At the LDA level, C3H20N4Te10 (#42) (remark: doubtful) shows a hole mass (harmonic mean over directions) of 2.889 m_e.
At the r2SCAN level, YScAl2N4 (#119) shows a hole mass (harmonic mean over directions) of 0.442 m_e and a median energy of the optical transitions of 6.873 eV.
According to r2SCAN+rVV10, Hf2FePtSb2 (#122) ((001) biaxial strain, ε = +2.4%) has a hole mass (harmonic mean over directions) of 0.386 m_e, an energy relative to the unstrained cell of 19.72 meV/atom and a mean in-plane stress, positive in tension of 6.471 GPa.
At the PBEsol level, ordered LiIn0.5Al0.5Se0.75S1.25 (#1) ((100) biaxial strain, ε = +0.5%) (remark: doubtful) shows a hole mass (harmonic mean over directions) of 0.627 m_e.
At the HSE06+D3 level, C5N4 (#161) (remark: doubtful) shows a hole mass (harmonic mean over directions) of 3.662 m_e.
According to HSE06+D3(BJ), C5H4N2O3S2 (#2) (remark: doubtful) has a hole mass (harmonic mean over directions) of 1.805 m_e.
At the PBEsol level, Cd4SnSiO8 (P2/m) (remark: doubtful) shows a hole mass (harmonic mean over directions) of 4.884 m_e.
According to LDA, C6H3F3 (#15) (at 1.5 gigapascals) (remark: doubtful) has a hole mass (harmonic mean over directions) of 3.663 m_e.
At the HLE17 level, SrPbHgO2Cl2 (#8) shows a hole mass (harmonic mean over directions) of 2.372 m_e.
According to LAK, BaRa2Ga3Si3H3 (R3) has a hole mass (harmonic mean over directions) of 0.626 m_e.
At the HSE06+D3(BJ) level, C4H4N8 (#14) (at 2 gigapascals) (remark: doubtful) shows a hole mass (harmonic mean over directions) of 3.454 m_e.
At the r2SCAN level, Ga2AlP3 (Cm) (at 4 GPa) shows a hole mass (harmonic mean over directions) of 0.344 m_e.
At the r2SCAN+D3(BJ) level, C5H10CdN4O4S2 (#19) (at 6 gigapascals) (remark: doubtful) shows a hole mass (harmonic mean over directions) of 3.322 m_e.
According to MS2, a sheet of Ga4TeSeS2 (+1.5% uniaxial strain along a shortest lattice vector, other dimensions held) has a hole mass (harmonic mean over directions) of 0.236 m_e.
At the EV93 level, Sc2CuAgO4 (#187) (remark: doubtful) shows a hole mass (harmonic mean over directions) of 5.732 m_e.
At the LDA level, B6As (#166) (under +0.75% shear between [0001] and [11-20]) (remark: doubtful) shows a hole mass (harmonic mean over directions) of 0.781 m_e.
According to PBEsol+U+SOC, C4H12CuN2O4 (#14) (remark: doubtful) has a hole mass (harmonic mean over directions) of 4.665 m_e.
At the r2SCAN level, ordered Ga0.75Al0.125In0.125As0.875Sb0.125 (#8) (-1.5% [001] uniaxial strain, lateral dimensions fixed) shows a hole mass (harmonic mean over directions) of 0.159 m_e, an energy relative to the unstrained cell of 2.376 meV/atom and a uniaxial stress, positive in tension of -1.995 GPa.
According to PBEsol, murdochite-type Mg6MnO8 (remark: doubtful) has a hole mass (harmonic mean over directions) of 5.702 m_e.
At the PBEsol level, Y2HfO5 (#63) (+2.4% (001) biaxial strain, out-of-plane dimension fixed) shows a hole mass (harmonic mean over directions) of 1.688 m_e, an energy relative to the unstrained cell of 18.50 meV/atom and a mean in-plane stress, positive in tension of 7.946 GPa.
At the AK13 level, HfTiSnS6 (#156) shows a hole mass (harmonic mean over directions) of 1.533 m_e.
At the PBEsol level, Bi12HfO20 (#197) (+3.6% (001) biaxial strain, out-of-plane dimension fixed) shows a hole mass (harmonic mean over directions) of 1.198 m_e, an energy relative to the unstrained cell of 15.50 meV/atom and a mean in-plane stress, positive in tension of 4.247 GPa.
According to HSE06+D3(BJ), C18H15ClF3NO (P1) (remark: doubtful) has a hole mass (harmonic mean over directions) of 4.558 m_e.
According to TASK, Cu2HgSiS2Se2 (#42) has a hole mass (harmonic mean over directions) of 0.441 m_e.
At the optPBE-vdW level, BaZrO3 (I4/mcm) (remark: doubtful) shows a hole mass (harmonic mean over directions) of 1.420 m_e.
According to MN15-L, LiAg2Cl3 (#63) has a hole mass (harmonic mean over directions) of 0.759 m_e and a median energy of the optical transitions of 9.302 eV.
At the PBEsol level, AlBiO3 (#12) ((001) biaxial strain, ε = +2%) (remark: doubtful: two programs disagree under PBEsol) shows a hole mass (harmonic mean over directions) of 2.034 m_e.
According to LDA+U, YScCu2O4 (#164) (remark: doubtful) has a hole mass (harmonic mean over directions) of 3.813 m_e.
At the PBEsol level, Cs3MnO4 (#121) (remark: doubtful) shows a hole mass (harmonic mean over directions) of 3.038 m_e.
At the TM level, K3Ca2F7 (#139) (remark: doubtful) shows a hole mass (harmonic mean over directions) of 5.896 m_e.
At the TASK level, Rb2CaSe2O8 (#166) ((0001) biaxial strain, ε = -2.25%) (remark: doubtful) shows a hole mass (harmonic mean over directions) of 4.129 m_e.
According to mBJ, ordered Rb0.5K0.5CO (#63) (-1.5% [010] uniaxial strain) (remark: doubtful) has a hole mass (harmonic mean over directions) of 4.008 m_e.